Calculations on C on Si's site next to vanadium (V, which isn't a vacancy) on Si's site in 4H-SiC (P63mc) (4H polytype, charge 0, C1 symmetry) with HSE06 at r2SCAN's lattice yield a mean separation of the defect's carbon atom from 4 neighbouring carbon atoms in a cell of 96 lattice sites sampled at one k-point of 1.656 Å.

Calculations on a missing O atom in cassiterite (SnO2) (total magnetic moment 0 μB for q = +2 and 1 μB for q = +1) with HISS (remark: this method missed its lab check) yield a transition level ε(+1/+2) measured from the VBM of 3.23 eV and a transition level ε(+1/+2) measured down from the CBM of 0.82 eV.

Calculations on a hydroxyl's O at interstitial H (charge +1) in amorphous In-Zn oxide (In:Zn = 1:3) with LAK with a full core hole on r2SCAN geometries (remark: such values missed their lab check; a learned potential made the glass; some sites include a lasting rearrangement of the glass) yield a spectral centroid Ec of the O K-edge absorption over 528–548 eV at 1 eV broadening, calibrated using the measured ZnO peak and averaged over the 6 sites with 2 In + 1 Zn coordination of 539.40 eV, a spectral centroid Ec of the O K-edge absorption over 528–548 eV at 1 eV broadening, calibrated using the measured ZnO peak and averaged over the 4 sites with 1 In + 1 Zn coordination of 539.49 eV, a spectral centroid Ec of the O K-edge absorption over 528–548 eV at 1 eV broadening, calibrated using the measured ZnO peak and averaged over the 8 sites with 1 In + 2 Zn coordination of 539.29 eV, an O K-edge NEXAFS centroid position (528 to 548 eV, broadened by 1 eV, energy axis calibrated on the experimental ZnO peak, mean of the 12 absorbing sites with a first coordination shell of 3 Zn) of 539.51 eV, a ΔE_onset at the O K absorption edge (same atom, with defect minus without), mean over 31 sites of 1.82 eV and a minimum signed shift among 31 sites of the O K-edge NEXAFS onset from that of the same atom in the defect-free cell of 1.26 eV.

With HSE06 ΔSCF on r2SCAN+rVV10 geometries, we obtain for an O atom (in C5H8O2; bonded to H and C; donating an H bond to O) of reacted acetylacetone (enol) (turned into C6H11O2 (with CH3 from the slab, on Si)) on amorphous SiO2 bearing 2.1 trimethylsiloxy (OSiMe3) groups and 2.1 OH per nm² (adsorption density 0.69 nm⁻²) (remark: not checked against measurements; one small patch, and a learned potential made the glass; the surface is metastable, as it has a lower form; other products may be lower) an oxygen 1s core-level binding-energy shift relative to O bonded to H and C in gaseous Hacac of -0.94 eV.